DFT-r2SCAN predicts that Ru3Ir [Fm-3m] has a calculated VBM–CBM gap of 0.0 eV. r²SCAN+rVV10 predicts that MgPdIn3 [C2/m] has a ΔHf of -0.3 eV atom⁻¹.